| Crystal | Theory | Minimum bond length from adsorbed-species boron to surface tungsten [Å] | Minimum bond length from adsorbed-species hydrogen to surface tungsten [Å] | Intramolecular B–H bond length of the adsorbed species [Å] |
|---|---|---|---|---|
| BH2 adsorbed on W(110) | rev-vdW-DF2 | 2.17 | 2.12 | 1.25 |